First-principles data

Compound	Space group	Method	Nearest-neighbour spacing d(Se–Se) [Å]	d_NN(Ag–Cl) [Å]
AgSe₂Cl	P2₁/c, No. 14	r²SCAN+rVV10	2.31	2.54